DFT (PBE) predicts that a Sn-for-Ga substitution in AlGaAg2O4 in P-3m1 (substituted fraction x = 1/4) (remark: doubtful: it includes the strain energy of another functional's geometry) has a substitution energy of 1.9 eV.
DFT (PBE) predicts that a C-for-N substitution (next to 4 Hf and 2 Ti) in TiHf3N4 in Pm-3m (substituted fraction x = 1/16) has a substitution energy of 1.1 eV.
DFT (PBE) predicts that Sn substituting for Sb (next to 3 Al and 1 In) in In4AlP3Sb2 in Cm (1 in 6) (remark: doubtful: it includes the strain energy of another functional's geometry) has a substitution energy of 1.1 eV.
MACE-MPA-0 (machine-learned potential) predicts that a Co-for-Ni substitution in NiPtSi2 in Pmc21 (substituted fraction x = 1/8) has a substitution energy of -0.2 eV.